formula & space group & theory & result \\
\hline
trigonal Al$_{2}$NbHf$_{3}$C$_{2}$ & P3m1 & r2SCAN & mean Bader basin volume (Hf) 14.0 Å³; mean Bader basin volume (Nb) 15.4 Å³; mean Bader basin volume (Al) 22.3 Å³; mean Bader basin volume (C) 12.9 Å³ \\
rhombohedral Sc$_{3}$Na$_{4}$SbSe$_{8}$ & R-3m & r2SCAN & mean Bader basin volume (Na) 9.6 Å³; mean Bader basin volume (Sc) 11.0 Å³; mean Bader basin volume (Sb) 20.7 Å³; mean Bader basin volume (Se) 36.0 Å³ \\
monoclinic Ga$_{2}$Ba$_{2}$As$_{2}$P & C2/m & r²SCAN+rVV10 & wavelength (dip in reflectance) 520 nm; reflectance (dip in reflectance) 34 % \\
orthorhombic Pt$_{8}$Sr$_{2}$Ge & Amm2 & r2SCAN & resistivity times mean free path along worst axis 23.9 ×10⁻¹⁶ Ω m² \\